First-principles data

| formula | system | method | remark | result |
|---|---|---|---|---|
| hydroxylated m-HfO$_{2}$($\bar{1}$11) (2.3 terminal OH/nm², 2.3 bridging OH/nm²) | reaction Hf(NMe2)4 → Hf(NMe2)3* + NMe2* (with further changes of bonds; Hf(NMe2)4 = tetrakis(dimethylamido)hafnium), supercell area of 1.31 nm² | rev-vdW-DF2//r2SCAN+rVV10 | not checked against measurements; other bonds change too | adsorbed-product state energy with respect to the isolated reactants (with annealing of the surface) -3.67 eV |
| the reaction CH3C(CH2)CH3* + O* → CH3C(CH2)CH2* + OH* on Mo(321) | - | optB88-vdW//rev-vdW-DF2 | not checked against measurements | reaction energy with each species adsorbed separately -0.08 eV |
| c-C5H5(a) → c-[CCHCHCHCH](a) + H(a) on Rh(111) | - | r2SCAN+rVV10//rev-vdW-DF2 | not checked against measurements; the slab's lower magnetic state isn't used | reaction energy with each species adsorbed separately 0.66 eV |
| dissociation step *CC(O)O → *CO$_{2}$ + *C on the (0001) facet of Ru | - | optB88-vdW//rev-vdW-DF2 | not checked against measurements | reaction energy with each species adsorbed separately -0.28 eV |